crystal, space group, functional, result
ZnSnP2O7, #2, r²SCAN shifted to the HSE06 gap, long-wavelength index of refraction 1.74; clamped-ion dielectric permittivity ε(∞) 3.03; refractive index at 589 nm 1.78; static electronic birefringence 0.094; Δn at 589 nm 0.118; reciprocal dispersive power 29
Ta2RuPd6, C2/m, r²SCAN, "ħω_p 3.47 eV; vF,rms 3.10 ×10⁵ m/s; ρ0λ product 14.2 ×10⁻¹⁶ Ω m²; ħω_p,min 3.09 eV; highest plasma frequency ωp in any direction 3.65 eV; resistivity × MFP along the best axis 12.8 ×10⁻¹⁶ Ω m²"